Calculated properties

Zr6O2N5 (space group R-3m) by r²SCAN → G-modulus 90 GPa, elastic modulus (E) 222 GPa
SnCN2 (space group R-3m) by HSE06 → calculated bandgap energy 1.0 eV
Ir8Zn4GaSi3 (space group Pm-3m) by r²SCAN → magnetization M 0.0 Bohr magnetons per atom
As3S4Cl (space group Pmn21) by HSE06 → calculated Eg (direct) 3.25 eV, calculated SOC-corrected band gap 3.23 eV
Pt9As6Te2 (space group Fm-3m) by r²SCAN+rVV10 → magnetization M 0.0 Bohr magnetons per atom
AgCuGaBS4 (space group I-4) by r²SCAN+rVV10 → magnetization M 0.0 Bohr magnetons per atom
Be2Ga5P5Se2 (space group R3m) by HSE06 → hole Fermi surface complexity factor (HSE06) 1.1, smallest eigenvalue of the HSE06 hole effective mass tensor 0.49 mₑ, HSE06 hole effective mass along the heaviest direction 46.69 mₑ, minimum vertical separation between the two highest valence bands near the VBM (HSE06) 0.06 eV, assured HSE06 complexity factor for holes 1.1, assured DOS mass md* for holes from HSE06 0.77 mₑ
Cd7InP16 (space group P1), carriers: holes by HSE06 → HSE06 mh* in the lightest direction without SOC 0.65 mₑ, heaviest-direction effective mass of holes from the HSE06 hybrid functional neglecting spin-orbit interaction 5.78 mₑ, assured DOS mass md* for holes from non-SOC HSE06 1.06 mₑ, Nv*K* for holes (HSE06 without SOC) 1.0, assured HSE06 complexity factor for holes without spin-orbit coupling 1.0, smallest same-k energy spacing of the two uppermost valence bands near the band edge in HSE06 without spin-orbit interaction 1.20 eV
Cu4Al4PSe6I (space group F-43m) by r²SCAN+rVV10 → crystallographic density Dx 4.74 g/cm³, formation energy with respect to competing phases 49 meV/atom, cohesive energy per atom 3.93 eV per atom
CsLuO2 (space group I-42d) by r²SCAN → G-modulus 16 GPa, elastic modulus (E) 44 GPa
CuCaSb (space group P4/nmm) by PBEsol → G-modulus 31 GPa, elastic modulus (E) 79 GPa
TaCu5Nd2Ba4O14 (space group P4/mmm) by r²SCAN (remark: 4f moments left out) → highest magnetic moment on any atom 0.51 Bohr magnetons, magnetic polarization J 0.00 T, absolute DOS spin polarization at EF 0.00 %, magnetic energy difference ΔE = E_other − EFM (lowest-energy other order) -66 meV per magnetic atom
Ti2TcFe (space group P4/mmm), (111) surface by r²SCAN → surface energy σ 2.5 J/m2
Sc2Nb2F13 (space group P-1), element: F, temperature: 800, vacancies: 0 by PET-OMat corrected by r²SCAN, by classical dynamics (remark: an upper limit, from simulated cells that differ widely) → logarithm of the fluorine ion conductivity (or its upper limit) in the pristine crystal at 800 K -1.09 log₁₀ of S/cm
BiNaSiO5 (space group Pnma), (110) face by r²SCAN → H adsorption energy at an anion site -3.20 eV
BiCa2I (space group R-3m), carriers: holes by HSE06 without spin-orbit coupling, averaged at 300 K, over all directions → average hole effective mass (HSE06, no SOC) 0.97 mₑ
CeCs2O3 (space group Cmc21) by r²SCAN → compression modulus 37 GPa
VAlMgO4 (space group Imma) by HSE06 → calculated bandgap energy 2.8 eV
TaLi3O4 (space group Pmn21), (010) face by r²SCAN → surface energy σ 0.5 J/m2
Ag3Mg3La2CaAs6 (space group P31m) by r²SCAN → crystallographic density Dx 5.50 g/cm³, formation energy with respect to competing phases 26 meV/atom, cohesive energy per atom 3.67 eV per atom, DOS at the Fermi level 0.26 per eV per atom
In4Pt6TaHf5Sb2 (space group C2) by r²SCAN → crystallographic density Dx 12.84 g/cm³, formation energy with respect to competing phases 32 meV/atom, cohesive energy per atom 5.83 eV per atom, DOS at the Fermi level 0.51 per eV per atom
IrNi12LiO14 (space group R-3), (3-1-24) face, on: cation by r²SCAN+U → CO adsorption energy at a metal or metalloid cation site -3.33 eV, H2O adsorption energy at a metal or metalloid cation site -1.20 eV, relative energy of adsorption ΔEad(CO) − ΔEad(H2O) at a surface metal or metalloid ion -2.13 eV
Ca8Ba7LiO16 (space group P1) by r²SCAN0 → crystallographic density Dx 4.62 g/cm³, formation energy with respect to competing phases 131 meV/atom
KCuPtS3 (space group Cmcm) by r²SCAN → G-modulus 19 GPa, elastic modulus (E) 50 GPa